First-principles data

Compound & System & Functional & Remark & Reaction energy for H$_2$S(g) → S(absorbed) + H$_2$(g) (negative if exothermic) [eV] & Relative energy (on-surface sulfur taken as zero) [eV] \\
\hline
subsurface interstitial S under the stepped Mo(321) surface & 1.8 S atoms/nm², most stable site 2.15 to 4.3 Å deep & BEEF-vdW on rescaled rev-vdW-DF2 geometries & the same calculation in rev-vdW-DF2 missed its lab check on pure metals; metastable, as a structure with a displaced host atom lies over 1 eV lower & 3.59 & 6.33 \\